Calculated properties

Within PBE0-D3(BJ), gaseous Ba(dmap)2 (dmap: 1-dimethylamino-2-propoxo) is found to have a Ba-O bond length (central atom to ligand) of 2.340 Å, a Ba-N bond length (central atom to ligand) of 2.874 Å, an intrinsic atomic orbital partial charge on the central barium of 1.88 e and a net atomic charge of the central barium atom by Bader partitioning of 1.55 e.
Within ωB97X-D3(BJ), gaseous Ba(OH)⁺ (singlet, cation of: hydroxobarium) is found to have a Ba-O internuclear distance of 2.117 Å.
gaseous Ba(OH)2 (name: dihydroxobarium) was studied in ωB97X-D3(BJ), where its Ba–O interatomic distance (central atom to ligand) equals 2.273 Å and its O-Ba-O bond angle equals 128 degrees.
gaseous Ba(OiPr)2 was studied in PBE0-D3(BJ), where its Ba-O bond length (central atom to ligand) equals 2.253 Å, its intrinsic atomic orbital partial charge on the central barium equals 1.94 e and its net atomic charge of the central barium atom by Bader partitioning equals 1.58 e.